DFT results

We ran DFT-HSE06 on a V_O–H complex near the interface of Al2O3 with As-terminated In0.5Ga0.5As(001) (5.2 Å into amorphous Al2O3 from interface 1, the upper As-terminated In0.5Ga0.5As(001) face against Al2O3) (remark: one site in one model; a lower structure may be missing; not checked against measurements) and found that its H passivation (binding) energy vs. interstitial H at 5.0 Å depth in amorphous Al2O3, E_F − E_V = 0 in In0.5Ga0.5As, positive if bound is 0.72 eV, its E_b,H (positive if bound) w.r.t. interstitial H 5.0 Å into amorphous Al2O3 at E_F = In0.5Ga0.5As mid-gap is 0.72 eV and its hydrogen binding energy relative to the interstitial 5.0 Å inside amorphous Al2O3, with the Fermi level at the In0.5Ga0.5As conduction band minimum (positive if bound) is 0.72 eV.